DFT results

clean Ta(110), surface Ta atom (bonded to 10 Ta, and to Cl and Al of the adsorbate; level with the adsorbate-free surface's top heavy atom) beside reacted AlMe2Cl (split into C2H5Al (on Ta), H (on Ta) and Cl (on Ta)), at a coverage of 0.81/nm²; r2SCAN+rVV10 (remark: other products may be lower); smallest bonded Ta–Ta distance 2.72 Å; maximum Ta–Ta bond length 3.40 Å; length of the Ta-Cl bond to the adsorbed species 2.63 Å; length of the Ta-Al bond to the adsorbed species 3.04 Å